First-principles data

- hexagonal BiCaFZn [P$\bar{6}$m2], under an applied pressure of 6 GPa: DFT-LDA mean atomic volume 25.8 Å3/atom
- GaAlN2 [P3m1], -1.5% biaxial strain in the (11-20) plane: DFT-LDA effective mass of electrons 0.26 mₑ
- orthorhombic Cd$_2$Te$_3$Zn [Imm2], +1.5% uniaxial deformation along [001]: bond-order (force field) lowest Γ-point phonon frequency excluding acoustic modes (imaginary reported as negative) 60.43 cm^-1
- cubic Mn$_2$PtRu [F$\bar{4}$3m]: AM05 (remark: not the ground state; doubtful) computed bandgap 0.00 eV